Calculations on a surface Cu atom (bonded to 9 Cu, and to Cl of the adsorbate; 0.1 Å above the adsorbate-free surface's top heavy atom; one of 3 alike) beside intact adsorbed Al2Cl6 on bare Cu(111) (coverage 1.14 per nm²) with r2SCAN on r2SCAN+rVV10 geometries (remark: partly dissociated, with a bond stretched by over 18%; at best metastable, as a reacted form is lower) yield a Bader effective charge of copper in the ground state of 0.09 e, a QTAIM charge of Cu in the presence of the core hole, including the hole's charge of 0.58 e and a range of initial-state Cu 2p3/2 core-level shifts among like atoms (max − min) of 0.10 eV.